Simulation summary

Langmuir–Hinshelwood step Al(CH3)2* + RhF6* → Al(CH3)2F* + RhF5* on Rh(111)
functional: RPBE//rev-vdW-DF2
remark: the saddle is only one stage's, and another may be higher; a lower minimum lies just before the saddle; DFT didn't follow the whole path
activation barrier from the separately adsorbed reactants: 0.47 eV

Si (Fd-3m, no. 227), N_i at the 90° Shockley partial, Burgers vector 1/6⟨112⟩, line along ⟨110⟩, glide plane (111), core structure: glide set, with the double-period reconstruction, one defect per 15.4 Å of line
functional: DFT (r2SCAN)
distance from N to its nearest atom (in the bulk, charge 0): 1.72 Å
Löwdin charge of N (in the bulk, charge 0): -0.94 e
Hirshfeld moment of N (in the bulk, charge 0): 0.04 μB
relaxation volume (in the bulk, charge 0): 4.6 Å³

substitutional N at a site 4.4 Å below the Mo(110) surface, nitrogen relaxes away from the ideal site
functional: rev-vdW-DF2
remark: this method missed its lab check on pure metals
substitution energy (N taken from gaseous NH3 minus 3/2 H2, Mo returned to solid Mo): 2.19 eV

Ta substitution for Ti at the (011) TB of C54 TiSi2, one solute atom per 1.13 nm², Miller indices for the setting with short a, intermediate b and long c
functional: DFT (PBEsol)
remark: not checked against measurements
Rice-Wang change in the work of separation per solute atom (negative if embrittling) (solute at its most stable site on either fracture surface): -0.05 eV